At the DFT-PBEsol level, A15 V3Rh shows a computed VBM–CBM gap of 0.00 eV. When it is measured, the band gap is 0 eV (A15, a metal, no gap).

According to HSE03, Sc3AlO (Pmmm, no. 47) has a cell volume per atom of 17.2 Å³ per atom.

According to MACE-MPA-0 (machine-learned potential), V12IrRh3 (Fm-3, no. 202) has a modulus of rigidity (Hill average) of 85.30 GPa, a Young's modulus (Voigt–Reuss–Hill average) of 224.7 GPa, a highest Γ-point phonon frequency of the simulation cell of 208.1 cm⁻¹, a mixing enthalpy with respect to Pm-3n V3Ir and Pm-3n V3Rh of -0.849 meV/atom, an isotropic Poisson ratio (VRH) of 0.317 and a polycrystalline longitudinal sound velocity of 6.086 km/s.

At the DFT-r2SCAN level, the H_i⁰ defect in Zr2O (P-31m, no. 162) (supercell size: 27 atoms, chemical potential limit: Zr-rich) shows a defect formation energy of -0.71 eV.

According to DFT-r2SCAN, the Sn_Si defect (next to 2 Co, 2 Ni and 6 Si) in RuCo2Ni2Si10 (I4/mmm, no. 139) (with 10% tin) has a mean density of states in a window of roughly ±0.4 eV centred on E_F of 0.294 states/eV per atom.

According to optPBE-vdW, the (100) Rh2AgGa2 surface (P4/mbm, no. 127) (7.1 Å slab) has a mean density of states in a window of roughly ±0.2 eV centred on E_F of 0.528 states/eV per atom.

According to r2SCAN+D3(BJ), magnesium metagermanate (P21/m, no. 11) has a hole effective mass (harmonic mean over directions) of 3.563 m₀.

According to DFT-PBEsol, the (001) Ta6W5Al surface (Immm, no. 71) (20.5 Å slab) has a work function φ of 5.01 eV.

According to DFT-HSE06, the Hg_Cd defect (site 1 of 2) in Cd2Zn5Te7 (R3m, no. 160) (1/6 substitution) has a computed maximum bandgap in the neighbourhood of the Fermi energy of 1.670 eV and a computed energy gap between occupied and unoccupied states of 1.670 eV.

At the r2SCAN-L level, Fe2CoNi3 (P-3m1) shows a magnetic moment per atom of 1.47 Bohr magnetons per atom.

According to DFT-HSE06, a neutral Ti vacancy (site 5 of 5) in Ti5Nb2C6N (P1) (28-atom cell) has a mean density of states in a window of roughly ±0.4 eV centred on E_F of 0.165 states/eV per atom.

At the DFT-PBEsol level, the Se_As defect (site 2 of 3) in Ga4Al2PAs5 (R3, no. 146) (1/20 substitution) shows an energy of substitution of 0.29 eV.

According to HLE17, the (110) Pt4Pd4Zn surface (I4/mmm, no. 139) (17.4 Å slab) has a work function φ of 5.79 eV.

At the optPBE-vdW level, the (010) surface of Y6Zn5Al (Cmmm) (7.5 Å film) shows a mean density of states in a window of roughly ±0.2 eV centred on E_F of 0.898 states/eV per atom.

At the DFT-HSE06 level, Ni3CuSn3 (Cm, no. 8) (remark: doubtful: it includes the strain energy of another functional's geometry) shows an E_f of -0.12 eV atom⁻¹.

According to DFT-PBEsol, Fe5Co4Pd (P4/m, no. 83) has an E_f of 0.02 eV atom⁻¹.

According to HSEsol, the Fe_Ga defect in MAX-phase niobium gallium carbide (with 12.5% iron) (remark: doubtful) has a total magnetization of the cell of 2.857 Bohr magnetons.

According to DFT-r2SCAN, V2Fe3Al (P4/mmm, no. 123) has a polycrystalline shear wave velocity of 4.145 km/s and a Debye temperature Θ_D from the average sound velocity of 604.4 K.

According to vdW-DF-cx, the (100) CaNi2Cu4 surface (I4/mmm, no. 139) (9.3 Å slab) has a work function φ of 4.00 eV.

At the DFT-HSE06 level, AuAgIn (I4mm, no. 107) (remark: doubtful: it includes the strain energy of another functional's geometry) shows an E_f of -0.13 eV atom⁻¹.

At the SG4 level, the (100) Mg5HfAu6 surface (C2/m, no. 12) (20.9 Å slab) shows a computed VBM–CBM gap of 0.00 eV.

At the DFT-HSE06 level, Sr4CdCuP2As2 (Cm, no. 8) shows a computed VBM–CBM gap of 0.00 eV.

According to SevenNet-l3i5 (machine-learned potential), a neutral Ga vacancy in Y2Co2Ga (P4/mbm) (30-atom cell, from the pure elements) has a defect formation energy of 1.80 eV.

At the DFT-HSE06 level, the (110) FeB-type zirconium monosilicide surface (8.3 Å slab) (remark: doubtful: it includes the strain energy of another functional's geometry) shows a surface formation energy of 1.95 J/m².